DFT results

perovskite-structured KTaO3 ((001) film at +2% biaxial strain, space group Amm2) was studied in r²SCAN+rVV10 (remark: not checked against measurements), where its effective coordination number of Ta equals 5.6, its largest displacement of Ta from its ideal site equals 0.14 Å and its largest displacement of O from its ideal site equals 0.02 Å.